Q: What does r²SCAN molecular dynamics give for one impact of a neutral 25 eV Ar atom on Si(111):H (one H per top Si atom) after exchange of 5.2 H per nm² for F (incident along the normal, on a line that passes 1.28 Å from F 1.6 Å above the top and 1.25 Å from Si 0.1 Å below the top, slab at 0 K, depths below the host's highest atom, negative above it) (remark: one trajectory, not a mean)?
A: The nearest-neighbor distance of the projectile at t = 32.6 fs is 2.38 Å, the nearest-neighbor distance of the projectile at t = 39.9 fs is 2.36 Å, the nearest-neighbor distance of the projectile at t = 87.9 fs is 2.49 Å, the nearest-neighbor distance of the projectile at t = 227.4 fs is 2.42 Å, the nearest-neighbor distance of the projectile at t = 336.9 fs is 2.52 Å and the nearest-neighbor distance of the projectile at t = 498.9 fs is 2.47 Å.